{"formula": "SiF3CH3* → CH3* + SiF3* on the Si-terminated ZrSi2(021) surface (c < a < b)", "xc": "rev-vdW-DF2", "C-Si distance in the transition state (breaking bond) [Å]": 2.20, "magnitude of the transition state's imaginary frequency (rigid slab) [cm-1]": 188, "net Bader charge on the adsorbate in the transition state [e]": -0.60, "zero-point correction to the forward barrier [eV]": -0.04}
{"formula": "step SiH3CH3* → CH3* + SiH3* on the (100) surface of CoSi, Co/Si-terminated, precovered with 0.6 iPr-dad per nm²", "case": "1.56 nm² cell, iPr-dad: 1,4-diisopropyl-1,4-diazabutadiene", "xc": "rev-vdW-DF2", "remark": "the barrier may be too high, as the path starts above the reactants' lowest state", "C-Si distance in the transition state (breaking bond) [Å]": 2.40, "magnitude of the transition state's imaginary frequency (rigid slab) [cm-1]": 377, "net Bader charge on the adsorbate in the transition state [e]": -0.07, "zero-point correction to the forward barrier [eV]": -0.04}
{"formula": "SiH3CH3(a) → CH3(a) + SiH3(a) on Si-terminated NiSi2(111) with 1.7 adsorbed PF3 per nm²", "case": "periodic surface cell of 1.15 square nanometres", "xc": "rev-vdW-DF2", "C-Si distance in the transition state (breaking bond) [Å]": 2.28, "magnitude of the transition state's imaginary frequency (rigid slab) [cm-1]": 274, "net Bader charge on the adsorbate in the transition state [e]": -0.18, "zero-point correction to the forward barrier [eV]": -0.05}
{"formula": "adsorbed SiCH3 → adsorbed CH3 + adsorbed Si on θ-CuAl2(101) with Al/Cu termination", "xc": "rev-vdW-DF2", "C-Si distance in the transition state (breaking bond) [Å]": 2.39, "magnitude of the transition state's imaginary frequency (rigid slab) [cm-1]": 248, "net Bader charge on the adsorbate in the transition state [e]": -1.53, "zero-point correction to the forward barrier [eV]": -0.04}